Calculated properties

Compound & Symmetry & System & Functional & Remark & Result \\
\hline
SiCl-covered Si-terminated IrSi(011) (cell axes b < a < c) & - & cell cross-section 1.57 nm^2 & optB88-vdW//rev-vdW-DF2 & not checked against measurements & adlayer formation energy per adsorbate at 7.6 nm⁻², from SiH4(g), HCl(g) and H2(g) -1.63 eV; adlayer formation energy per adsorbate at 10.2 nm⁻², from SiH4(g), HCl(g) and H2(g) -1.38 eV \\
Ru(0001) at a terrace loading of 8.9 F/nm² & - & etch step *RuF3 + *F → RuF4(g) (the Ru is an adatom, and takes F from the terrace), 1.01 nm^2 surface supercell & r2SCAN+rVV10 & not checked against measurements; the open-shell product is less sure & energy of reaction with the products at infinite separation 2.79 eV \\
pristine W(110) & - & reaction [C5H4N]* + HfI4 → I* + [C5H4N]HfI3* at a full inhibitor layer of pyridine (bound by pyridine → C5H4N* + ½ H2; 4.7 per nm²), simulation cell cross-section 1.48 nm² & r2SCAN+rVV10 & not checked against measurements & final-state energy with products adsorbed, relative to reactants at infinite separation 0.93 eV \\
monoclinic HfO2(001) between TaN(001) electrodes & - & added O atom (bonded to 5 Ta at 2.11 to 2.54 Å; in the electrode's outer plane) at O on N's site (in the electrode's outer plane) in a stack & LAK ΔSCF on r2SCAN geometries & atoms' shifts narrowly missed their lab check; one small model of the interface; the stack has a lower, rebuilt form; the shift's zero is unsure by a few tenths of an eV & O 1s core-level shift relative to the mean binding energy 3 to 5.5 Å from the metal in defect-free monoclinic HfO2(001) -0.03 eV \\
TaHgS2 & R-3m & relaxed using the r2SCAN functional & PBEsol & without dispersion, so weakly bound layers or chains may lie too far apart; the lattice has imaginary phonons at 295 K in one or more functionals & ballistic conductance per unit area across the (0001) plane 0.172 ×10¹⁵ S/m²; ballistic conductance per unit area across the (10-10) plane 0.467 ×10¹⁵ S/m²; ballistic conductance per unit area across the (11-20) plane 0.463 ×10¹⁵ S/m²; ballistic conductance per unit area across the (10-11) plane 0.463 ×10¹⁵ S/m² \\
MoSi2 (molybdenum disilicide) & I4/mmm & Li diffusing by the vacancy mechanism, substitutional on the Si site, paired with V_Si & r2SCAN & - & QTAIM charge of Li in the ground-state configuration 0.84 e; magnetic moment of Li in the lowest-energy state 0.0 Bohr magnetons; ΔV_rel (ground state) -0.4 Å3; nearest lithium-silicon separation in the lowest-energy state 2.52 Å; nearest lithium-molybdenum separation in the lowest-energy state 2.56 Å \\
Cl solute atom at the [001] symmetric tilt Σ5 (210) grain boundary in face-centred cubic Cu & - & solute coverage of one atom per 0.86 nm² & PBEsol & only its sign in r2SCAN was checked against measurements & Rice-Wang change in cleavage work per impurity atom (negative when embrittling), impurity left in place on cleavage -2.79 eV \\
Mo_Nb in a-NbN & - & averaged over sites & r2SCAN & not checked against measurements; a learned potential made the glass; the electronic state varies in some hops; sites were chosen for an easy hop of the host's atom & energy barrier for hopping into an adjacent Nb vacancy 1.39 eV; activation energy of the vacancy hop relative to that of Nb itself (difference in barriers minus vacancy binding) 0.14 eV \\
P substituting for Ti at the (011) twin boundary in C54 TiSi2 & - & areal solute density 0.88 atoms/nm², lattice parameters ordered a < b < c & r2SCAN + Landauer transport & this method missed its lab check on pure metals' clean boundaries; may not be converged & solute contribution to the specific grain boundary resistance 0.316 fΩ m²; ASR (area-specific resistance) 1.14 fΩ m²; mean electron reflection probability 41.2 %; area-normalised Landauer conductance, G/A 0.3602 ×10¹⁵ S/m² \\
gaseous Zn(allyl)2 & - & name: bis(allyl)zinc & ωB97M-V//ωB97X-D3(BJ) & - & proportion of Zn 4s character in the extra electron's orbital at the rearranged anion geometry 37 %; proportion of C 2p character in the extra electron's orbital at the rearranged anion geometry 24 %; proportion of C 2s character in the extra electron's orbital at the rearranged anion geometry 5 %; weight of the added electron's orbital outside the occupied free-atom shells after rearrangement of the anion 32 %; rms radius of the added electron's orbital after rearrangement of the anion 2.7 Å \\
wurtzite Al0.75Sc0.25N with O on 6.25% of the anion sites and compensating vacancies on 2.08% of the cation sites & - & (0001) film at +3% biaxial strain, one quasi-random Al35Sc12N45O3 cell & r2SCAN+rVV10 & not checked against measurements & piezoelectrically stiffened longitudinal sound velocity along the c axis 8.74 km s⁻¹ \\
α-quartz silica & P3221 & B–Mg defect pair (B_Si–Mg_Si), charge 0, spin 1/2, about C1 symmetry, nucleus: Mg with 4 O at 1.82 to 2.25 Å, part of the defect, 2.12 Å from the atom with the most spin & PBEsol on HSE06 geometries & - & ²⁵Mg NQCC -23.7 MHz; Voronoi spin population of the atom -0.002 electrons \\
an isolated pair of neutral Br and Hf atoms & - & lowest electronic state found, head-on collision, by centre-of-mass energy & scalar-relativistic MP2 & not checked against measurements; lacks spin-orbit coupling, which matters here & closest-approach distance at 3 eV 1.788 Å; closest-approach distance at 10 eV 1.641 Å; closest-approach distance at 30 eV 1.435 Å; closest-approach distance at 100 eV 1.161 Å \\
a shorted capacitor of polar (Pca21) HfO2 (001) between Si-ended CoSi2(001) electrodes & - & 8 cation planes thick, fluorite-type CoSi2 strained to fit the film, abrupt single-domain model, polarization counted from cubic fluorite & TASK on r2SCAN+rVV10 geometries & the same calculation in HSE06 missed its lab check; the electrode is strained by up to 5.6% & electron barrier Φ_e at the interface with negative bound polarization charge 2.37 eV; electron SBH at the interface on the head side of the polarization vector 2.30 eV; p-type Schottky barrier with polarisation pointing away from the interface 3.44 eV; E_F − E_V at the interface that the polarisation points towards 3.52 eV \\
diamond cubic silicon & Fd-3m & substitutional Ag, charge 0, spin 1/2, about Cs symmetry, nucleus: Si with 3 Si at 2.32 to 2.34 Å and 1 Ag at 2.45 Å, 4.0 Å from the atom with the most spin & DD-PBE0 on HSE06 geometries & not the lowest state that a search found; not HSE06's ground state; may be spin-contaminated; sensitive to the k-mesh; rough, as it's sensitive to the k-mesh; the isotropic part lacks core polarization & ²⁹Si isotropic hyperfine coupling constant -83.8 MHz; A_dip(²⁹Si) (A∥ = A_iso + 2A_dip) -24.5 MHz \\
nonpolar layered hexagonal Al0.67Sc0.33N in which the layers are held flat, beryllium substitutes for 18.8% of the cations and 6.25% of the nitrogen sites are left empty to compensate & - & cell and ions relaxed to zero stress, single Al23Sc16Be9N45 SQS cell & PBEsol & not checked against measurements & cell parameter a 3.409 Å; lattice constant c 4.232 Å \\